{"compound": "monoclinic Sn₂Ge₃Si₇", "space_group": "Cm, no. 8", "system": "Ga dopant on a Ge site (next to 2 Ge and 2 Si), 1/9 substitution", "method": "DFT-r2SCAN", "substitution energy E_sub [eV]": 0.20}
{"compound": "hexagonal Au₂ZnGa₂", "space_group": "P6₃/mmc, no. 194", "system": "Cu dopant on an Au site, 1/12 substitution", "method": "DFT-PBEsol", "substitution energy E_sub [eV]": 0.58}
{"compound": "trigonal Zr₂TiSe₃Te₃", "space_group": "P3m1, no. 156", "system": "As dopant on a Se site (site 3 of 3), 1/12 substitution", "method": "DFT-r2SCAN", "remark": "doubtful: it includes the strain energy of another functional's geometry", "substitution energy E_sub [eV]": 1.95}
{"compound": "Pb2Ti3O8", "space_group": "P-1", "system": "Sb substituting for Pb, 1 in 4", "method": "r²SCAN+rVV10", "substitution energy E_sub [eV]": 1.20}
{"compound": "CoNiCuSi", "space_group": "F-43m", "system": "Ir substituting for Co, 1 in 8", "method": "DFT-HSE06", "remark": "doubtful: it includes the strain energy of another functional's geometry", "substitution energy E_sub [eV]": -0.60}
{"compound": "Sc4BiSe2", "space_group": "P21/m", "system": "Sb substituting for Bi, 1 in 4", "method": "DFT-r2SCAN", "substitution energy E_sub [eV]": -0.68}
{"compound": "InSn", "space_group": "P-6m2", "system": "Ga substituting for In, 1 in 18", "method": "DFT-r2SCAN", "substitution energy E_sub [eV]": 0.26}
{"compound": "SrB2PtO6", "space_group": "R-3", "system": "Ga substituting for B, 1 in 8", "method": "r²SCAN+rVV10", "substitution energy E_sub [eV]": 2.50}
{"compound": "double perovskite strontium aluminum niobate", "system": "Mo dopant on an Al site, 1/4 substitution", "method": "r²SCAN+D3(BJ)-ATM", "substitution energy E_sub [eV]": 4.37}
{"compound": "monoclinic InGa₃N₂Sb₂", "space_group": "C2, no. 5", "system": "Zn dopant on an In site, 1/4 substitution", "method": "DFT (LDA)", "substitution energy E_sub [eV]": 0.24}
{"compound": "thortveitite-type indium disilicate", "system": "Zn dopant on an In site, 1/6 substitution", "method": "DFT-r2SCAN", "substitution energy E_sub [eV]": 3.18}
{"compound": "tetragonal PdNiGe", "space_group": "P4/nmm, no. 129", "system": "Cr dopant on a Ge site, 1/8 substitution", "method": "DFT-PBEsol", "substitution energy E_sub [eV]": 2.76}
{"compound": "Mo₂SSe₂Te", "system": "O dopant on a S site in a sheet, 1/6 substitution", "method": "DFT-PBEsol", "substitution energy E_sub [eV]": -1.12}
{"compound": "tetragonal Ga₄N₂AsSb", "space_group": "P-4m2, no. 115", "system": "P dopant on a Sb site, 1/4 substitution", "method": "DFT-r2SCAN", "remark": "doubtful", "substitution energy E_sub [eV]": -1.32}
{"compound": "purple plague (AuAl₂)", "space_group": "Fm-3m, no. 225", "system": "Nb dopant on an Au site, 1/8 substitution", "method": "PET-OMat-S (machine-learned potential)", "substitution energy E_sub [eV]": 2.68}
{"compound": "MnBiNbO5", "space_group": "P1", "system": "Cd substituting for Bi, 1 in 4", "method": "DFT-r2SCAN", "remark": "doubtful: two programs disagree under PBEsol", "substitution energy E_sub [eV]": 0.36}
{"compound": "monoclinic In₃Ga₃Al₂Sb₈", "space_group": "Cm, no. 8", "system": "Si dopant on a Ga site (site 1 of 3), 1/9 substitution", "method": "DFT (LDA)", "remark": "doubtful: it includes the strain energy of another functional's geometry", "substitution energy E_sub [eV]": 1.17}
{"compound": "Cu (copper)", "system": "substitutional Cd, 1/27 substitution", "method": "r²SCAN+SOC", "remark": "doubtful: it includes the strain energy of another functional's geometry", "substitution energy E_sub [eV]": 0.48}
{"compound": "antiperovskite Ti₃AlC", "system": "Ga dopant on a Ti site, 1/24 substitution", "method": "DFT-HSE06", "substitution energy E_sub [eV]": 2.03}
{"compound": "tetragonal IrIn₈O₈", "space_group": "I4/mmm, no. 139", "system": "Ge dopant on an In site (site 2 of 2), 1/16 substitution", "method": "MACE-MPA-0 (machine-learned potential)", "substitution energy E_sub [eV]": 0.60}
{"compound": "orthorhombic K₄Cu₂SbBi", "space_group": "Amm2, no. 38", "system": "Sn dopant on a Sb site, 1/4 substitution", "method": "PBEsol+D3(BJ)", "remark": "doubtful: it includes the strain energy of another functional's geometry", "substitution energy E_sub [eV]": 1.38}
{"compound": "rhombohedral Zn₅SSe₃Te", "space_group": "R3m, no. 160", "system": "Cl dopant on a S site, 1/4 substitution", "method": "DFT (LDA)", "remark": "doubtful: it includes the strain energy of another functional's geometry", "substitution energy E_sub [eV]": 1.24}
{"compound": "beta-TaNO", "system": "Li dopant on a Ta site, 1/8 substitution", "method": "DFT-HSE06", "substitution energy E_sub [eV]": 6.98}
{"compound": "rhombohedral Ba₃Cr₂S₆", "space_group": "R-3c, no. 167", "system": "As dopant on a S site, 1/24 substitution", "method": "DFT-PBEsol", "remark": "not the ground state", "substitution energy E_sub [eV]": 2.07}
{"compound": "tetragonal Ba₂PdCuN", "space_group": "P4/mmm, no. 123", "system": "As dopant on a N site, 1/6 substitution", "method": "PET-OMAD-S (machine-learned potential)", "substitution energy E_sub [eV]": 0.68}
{"compound": "tetragonal HfZrAg", "space_group": "I4mm, no. 107", "system": "Ti dopant on a Zr site, 1/9 substitution", "method": "r²SCAN+rVV10+SOC", "remark": "doubtful: it includes the strain energy of another functional's geometry", "substitution energy E_sub [eV]": 0.30}
{"compound": "rhombohedral MoAl₅", "space_group": "R-3c, no. 167", "system": "Zr dopant on a Mo site, 1/8 substitution", "method": "PET-OMat-S (machine-learned potential)", "substitution energy E_sub [eV]": 0.26}
{"compound": "orthorhombic MgSeO₄ (magnesium selenate)", "space_group": "Pnma, no. 62", "system": "Br dopant on an O site (site 3 of 3), 1/32 substitution", "method": "DFT-HSE06", "substitution energy E_sub [eV]": 3.47}
{"compound": "rhombohedral V₇Ni₆", "space_group": "R-3m, no. 166", "system": "Hf dopant on a vanadium site (6-fold site), 1/28 substitution", "method": "DFT-HSE06", "substitution energy E_sub [eV]": 0.75}
{"compound": "Ta", "space_group": "Im-3m", "system": "Na substituting for Ta, 1 in 32", "method": "DFT-PBEsol", "substitution energy E_sub [eV]": 3.59}
{"compound": "orthorhombic Ca₂Pt₃PdZn₄", "space_group": "C222, no. 21", "system": "Ag dopant on a Zn site (site 2 of 3), 1/12 substitution", "method": "DFT-HSE06", "substitution energy E_sub [eV]": 0.89}
{"compound": "trigonal KSr₂Nb₃O₉", "space_group": "P-3m1, no. 164", "system": "Ba dopant on a Sr site, 1/4 substitution", "method": "DFT-PBEsol", "substitution energy E_sub [eV]": -0.11}